Simulation summary

## In2Te(110) [C2/m, #12], 12.4 Å film
PBEsol+D3(BJ) results
calculated VBM–CBM gap: 0.00 eV

## Zn2CuTi3(110) [P4/mmm, #123], 5.9 Å film
HSE06 results
calculated VBM–CBM gap: 0.00 eV

## PdRh4Ta5(101) [P4/mmm, #123], 5.6 Å film
vdW-DF-C09 results
calculated VBM–CBM gap: 0.00 eV

## RhPt2Ge4 [C2/m], (010) surface, 8.4 Å film
r²SCAN results
calculated VBM–CBM gap: 0.00 eV

## PtTe, (101) film, about 14 Å thick, with S for the outermost Te
HSE06 results
calculated VBM–CBM gap: 0.79 eV

## Cd5SSe2Te2(010) [Cm, #8], 8.8 Å film
PBEsol results
calculated VBM–CBM gap: 1.40 eV

## Al5PdCo4 [P4/mmm, #123]
HSE06 results
calculated VBM–CBM gap: 0.00 eV

## Ga3BN3P(11-20) [P3m1, #156], 7.9 Å film
r²SCAN results
calculated VBM–CBM gap: 1.29 eV

## Ni2YMgSi2(10-10) [P-3m1, #164], 13.9 Å film
r²SCAN results
calculated VBM–CBM gap: 0.00 eV

## Ni4Rh3, film with its surfaces parallel to the (001) planes, about 12 Å thick ({100} on the underlying cubic axes), with Co for the outermost Rh
HSE06 results
calculated VBM–CBM gap: 0.00 eV

## Sn2Rh2Sr(100) [I4/mmm, #139], 8.8 Å film
HSE06 results
calculated VBM–CBM gap: 0.00 eV

## Hf2Ti4In2C [I4/mmm], (101) surface, 19.6 Å film
HSE06 results
calculated VBM–CBM gap: 0.00 eV